Simulation summary

At the LAK on r²SCAN geometries level, an O atom (bonded to 1 In and 2 Ga; 3.19 Å from the defect) at an O vacancy (charge 0; the missing O was bonded to 1 In and 2 Ga; nearest metals Ga at 1.5 Å, In at 1.9 Å, Ga at 2.4 Å, Ga at 3.3 Å and Ga at 3.7 Å) in amorphous In-Ga-Zn oxide (In:Ga:Zn = 2:3:1) (remark: such values missed their lab check; a learned potential made the glass) shows a ¹⁷O quadrupolar coupling constant C_Q of 3.80 MHz.

According to transition-state theory on rev-vdW-DF2//r²SCAN+rVV10, the etch step (*GeH)(*Si)2Si(OH) + H2O(g) + H2O(g) → (*Si)2Si(OH)2 + *GeH2 + H2O(g) (H2O breaking the Si-Ge dimer bond, with a second H2O as the proton's relay) on Si0.5Ge0.5(100)-(2×1), with one H on each dimer atom (at the Si that starts bonded to O at 1.66, Si at 2.35, Si at 2.36 and Ge at 2.47 Å, whose 2.47 Å bond breaks, 1.22 nm² cell) (remark: r2SCAN+rVV10 missed its lab check on barriers; one random arrangement of the alloy; the saddle may be that of another motion) has a common logarithm of the rate coefficient in s⁻¹ for crossing the barrier from the adsorbed state at 25 °C of -3.2, a common logarithm of the rate coefficient in s⁻¹ for crossing the barrier from the adsorbed state at 250 °C of 3.0 and a common logarithm of the rate coefficient in s⁻¹ for crossing the barrier from the adsorbed state at 600 °C of 6.2.

According to rev-vdW-DF2, F in a subsurface interstitial site below the Ni-terminated (100) face of Ni2Si in the δ phase (lattice parameters b < a < c, adsorbed F at 9.6 atoms/nm² (5 per cell), the weakest-bound one placed in its lowest-energy site up to 2.15 Å deep, others left on the surface) (remark: the layer reconstructs the surface, and other reconstructions may be lower; a whole plane shifted sideways, so it may depend on the slab's size) has a frequency ν of the softest of the three localized F modes with the host held fixed of 136 cm⁻¹, a wavenumber ν̃ of the second highest of three localised fluorine vibrations in a static lattice of 182 cm⁻¹ and a vibrational wavenumber of F in the frozen host (highest of its three modes) of 345 cm⁻¹.

At the TASK level, a near-interface Ga vacancy, SiO2 on (1-100) GaN (0.6 Å deep in GaN from interface 2, site coordinated by 3 N and 1 O) (remark: one site in one model; a nearby site is lower; a lower state of another sort isn't counted; includes a wider rearrangement of the stack; not converged with the cell's size; the same calculation in HSE06 missed its lab check) shows a spacing of the (q/q−1) and (q+1/q) charge transition levels, U_eff = ε(q/q−1) − ε(q+1/q), at q = -1 of -1.28 eV and a spacing of the (q/q−1) and (q+1/q) charge transition levels, U_eff = ε(q/q−1) − ε(q+1/q), at q = -2 of 0.61 eV.

According to r²SCAN, the 9 non-hydroxyl O atoms (those within 4 Å of the defect) at interstitial H (charge -1; as a hydroxyl; nearest metals In at 2.5 Å, Zn at 2.5 Å, Zn at 2.6 Å, Zn at 2.6 Å and Zn at 2.7 Å) in amorphous In-Zn oxide (In:Zn = 1:3) (remark: not checked against measurements; a learned potential made the glass; it may ionize in a larger cell; metals trap two of the electrons, and in HSE06 such forms are almost never as stable as charge +1; includes a lasting rearrangement of the glass; without the cell's charged background, about 0.2 eV higher per unit of positive charge) has a site-averaged initial-state O 1s CLBE shift relative to the same sites without the defect of -0.10 eV.

According to B3LYP-D4/C-PCM, the reaction of Ge(OH)3-OH with H2O2 in aqueous medium that cleaves the Ge-O bond while leaving the O-O bond of H2O2 intact (extra explicit waters: 3, etchant: 1 M, mechanism: associative) (remark: this method missed its lab check) has a rise in G at 25 °C evaluated between the same two points as the ωB97M-V barrier of 46.6 kJ mol⁻¹.

According to PBEsol, tetragonal P42/nmc Hf0.5Zr0.5O2 with N occupying 3.12% of anion sites and compensating V_O on 1.56% of O sites (lattice-matched to the polar phase's (001) plane under -2% biaxial strain, own minimum-energy orientation, cation disorder from a single Hf16Zr16O61N2 SQS) (remark: the same calculation in r2SCAN+rVV10 missed its lab check; the tetragonal cell is distorted, and is tetragonal only on average) has a mean static relative permittivity at constant strain of 35.3, a clamped out-of-plane static dielectric constant with the c axis lying in the film plane of 48.5, a smallest principal component of the clamped static dielectric tensor of 21.2, a median principal value of the static relative permittivity tensor, constant strain of 36.1 and a largest principal static relative permittivity ε^S of 48.6.

At the DD-PBE0 level, an interstitial O2 molecule in amorphous In-Ga-Zn oxide (In:Ga:Zn = 2:1:2) (at a site beside a void where it rests at charge 0 as a triplet O2 molecule, with O bonded to no metal, and O bonded to no metal) (remark: a learned potential made the glass; not checked against measurements, and a related check on crystals missed; one site in one model; includes a lasting rearrangement of the glass) shows a (0/-2) charge transition level below the CBM of 1.08 eV and a (0/-1) charge transition level below the CBM of 0.75 eV.

According to HSE06, O_i in a-Ga-Zn-O (Ga:Zn = 1:5) (at a site where it sits at charge 0 as a peroxide ion, one O bonded to Zn at 2.02, 2.03 and 2.10 Å, the other O to Zn at 1.96 and 2.16 Å, EF at the CBM, referenced to ½O2) (remark: a learned potential made the glass; not checked against measurements, and a related check on crystals missed; a single hole may be bound too weakly; one site in one model; includes a lasting rearrangement of the glass) has a formation energy in charge state -1 of 0.17 eV.

According to transition-state theory on RPBE with r²SCAN+rVV10's prefactor, a lone Zn ad-atom on Au(100) (remark: the same calculation in r2SCAN+rVV10 missed its lab check on barriers; the prefactor is assumed, and may be tenfold off; only a scale, as the barrier is under 3 kT) has a rate per path of the adatom exchange mechanism with a surface-layer atom at 250 °C of 4e+11 s⁻¹ and a rate per path of the adatom exchange mechanism with a surface-layer atom at 400 °C of 7.1e+11 s⁻¹.

At the HSE06 level, a C dangling bond (backed by three Si, a C adatom over a second-layer C) with added NH2 near the interface of SiO2 on the polar faces of 4H-SiC (0.4 Å inside the amorphous SiO2 layer from interface 1, which it forms with the Si face ((0001)) of 4H-SiC) (remark: one site in one model; the passivant also bonds to other atoms; the defect moves or rebonds away from this site) shows a total spin magnetic moment (q = +1) of 1 μB and a maximum Hirshfeld spin moment on a single atom (C), charge state +1 of 0.65 μB.

At the RPBE level, Be impurity at the coincidence interface of (111)-oriented Cu and (0001)-oriented Ru (areal solute density 1/0.72 nm⁻², commensurate 13:12 surface cells, θ = 16.1°, ε(Ru) = -2.7%, -2.7%) (remark: not checked against measurements; an idealized interface, with no sites tried inside the Ru) shows a minimum segregation energy over all sites, relative to a substitutional site in bulk Cu (negative if bound) of -0.24 eV.